Simulation summary

We ran r²SCAN+SOC on B1 Nb2 Sb1 (space group P6_3/mmc, No. 194) (with the lattice vectors of Nb2BAs) and found that its density of electronic states g(E) within roughly 0.2 eV on either side of the Fermi level is 0.300 states/eV per atom.
We ran optB88-vdW on Ga4 Ir3 Pt1 (space group P4/mmm, No. 123) and found that its density of electronic states g(E) within roughly 0.2 eV on either side of the Fermi level is 0.244 states/eV per atom.
We ran vdW-DF-cx on Cd5 S1 Se3 Te1 (space group I4mm, No. 107) and found that its density of electronic states g(E) within roughly 0.2 eV on either side of the Fermi level is 0.190 states/eV per atom.
When Mo4 Nb1 (space group R-3m, No. 166) (with the lattice vectors of VMo4) is calculated with HISS, the density of electronic states g(E) within roughly 0.2 eV on either side of the Fermi level is 0.341 states/eV per atom.
When Ca2PdSn3 (space group Cm) is calculated with r2SCAN, the density of electronic states g(E) within roughly 0.2 eV on either side of the Fermi level is 0.376 states/eV per atom, the unscreened plasma energy averaged over polarisation directions is 3.061 eV and the ⟨ρλ⟩ (orientational average) is 31.13 10⁻¹⁶ Ω m².
We ran PBEsol on Pd1 Sr1 Te1 (space group P-6m2, No. 187) and found that its density of electronic states g(E) within roughly 0.2 eV on either side of the Fermi level is 0.201 states/eV per atom, its ⟨vF⟩ is 3.661 10⁵ m/s, its G_Hill is 26.63 GPa, its Hill-averaged Young's modulus is 69.79 GPa, its C11 is 126.5 GPa and its C12 is 78.11 GPa.
When Al1 Rh2 Ta1 (space group P4/mmm, No. 123) is calculated with r2SCAN, the density of electronic states g(E) within roughly 0.2 eV on either side of the Fermi level is 0.479 states/eV per atom and the ⟨vF⟩ is 6.178 10⁵ m/s.
When Ag4 Ca1 Sb2 (space group R-3m, No. 166) is calculated with HSE12s+SOC, the density of electronic states g(E) within roughly 0.2 eV on either side of the Fermi level is 0.092 states/eV per atom.
We ran PBEsol+SOC on Al1 Mo1 Nb1 Ni1 (space group F-43m, No. 216) and found that its density of electronic states g(E) within roughly 0.2 eV on either side of the Fermi level is 0.642 states/eV per atom.
When rhombohedral Bi (space group R-3m) (-1.6% biaxial strain in the (11-20) plane) is calculated with HSE12, the density of electronic states g(E) within roughly 0.2 eV on either side of the Fermi level is 0.042 states/eV per atom.
We ran PBEsol on Au1 Bi3 Ni1 (space group P2_1/m, No. 11) and found that its density of electronic states g(E) within roughly 0.2 eV on either side of the Fermi level is 0.452 states/eV per atom, its G_Hill is 18.32 GPa, its Hill-averaged Young's modulus is 49.97 GPa, its VRH Poisson's ratio is 0.364, its longitudinal wave velocity of the polycrystalline aggregate is 2.651 km s⁻¹ and its transverse sound velocity vt of the polycrystalline aggregate is 1.225 km s⁻¹.
When Ge1 N2 Si1 Ta4 (space group P-6m2, No. 187) is calculated with r2SCAN, the density of electronic states g(E) within roughly 0.2 eV on either side of the Fermi level is 0.392 states/eV per atom.